- Co4Ga3Ge in P4/mmm: DFT-PBEsol density of states within about 0.4 eV of the Fermi energy 0.590 states/eV per atom, largest on-site spin moment 0.569 Bohr magnetons
- tetragonal Sr2MgZn in P4/mmm, Li atom occupying a Zn lattice site (Li_Zn), 10% Li: DFT-r2SCAN density of states within about 0.4 eV of the Fermi energy 0.778 states/eV per atom
- monoclinic Cu11In9 in P2/m, Cd atom occupying an In lattice site (Cd_In) (site 1 of 5), 1 in 18: BLYP density of states within about 0.4 eV of the Fermi energy 0.259 states/eV per atom
- tetragonal V3W in P4/mmm, Nb atom occupying a W lattice site (Nb_W), 1 in 8: DFT-HSE06 density of states within about 0.4 eV of the Fermi energy 1.086 states/eV per atom
- hexagonal TaNbV2N4 in P-6m2: r²SCAN+SOC density of states within about 0.4 eV of the Fermi energy 0.287 states/eV per atom
- tetragonal Ta2Pt9Al in P4/mmm, neutral Pt-site vacancy (V_Pt) (site 2 of 4), 24-atom cell: BLYP density of states within about 0.4 eV of the Fermi energy 0.549 states/eV per atom
- hexagonal Ta4AuC3 in P63/mmc, In atom occupying an Au lattice site (In_Au), 25% In: r²SCAN+SOC density of states within about 0.4 eV of the Fermi energy 0.346 states/eV per atom
- rhombohedral YNi4GaAl2 in R-3m, neutral antisite Al on the Y sublattice (Al_Y), 32-atom cell: DFT-PBEsol (remark: doubtful: the average over energy may be far from the value at the Fermi level itself, and can even change the other way) density of states within about 0.4 eV of the Fermi energy 0.497 states/eV per atom
- Sb3Se4 in R-3m, Br substituting for Se (3-fold site), 1 in 16: BEEF-vdW density of states within about 0.4 eV of the Fermi energy 0.457 states/eV per atom
- trigonal HfTiGe in P31m, Zr atom occupying a Hf lattice site (Zr_Hf), 1 in 9: DFT-HSE06 density of states within about 0.4 eV of the Fermi energy 0.421 states/eV per atom
- tetragonal TiAu2 in I4/mmm, Sn atom occupying a Ti lattice site (Sn_Ti), 20% Sn: HISS density of states within about 0.4 eV of the Fermi energy 0.194 states/eV per atom, spin polarization ratio near the Fermi energy -11.59 %, M_tot per cell 4.173 Bohr magnetons, largest on-site spin moment 0.978 Bohr magnetons
- monoclinic MnFe3CoPd2Ni in C2/m: DFT-PBEsol density of states within about 0.4 eV of the Fermi energy 1.119 states/eV per atom, spin polarization ratio near the Fermi energy -27.18 %, G_VRH 74.56 GPa, VRH Young's modulus 194.8 GPa, largest on-site spin moment 3.100 Bohr magnetons, Hill-averaged Poisson ratio 0.306